At the r²SCAN level, Gd7O16OsSc8 (space group #160) shows an enthalpy of formation of -2.81 eV/atom.
At the r²SCAN level, Nb2GaC MAX phase (space group P63/mmc) shows a volume of 14.4 Å^3/atom.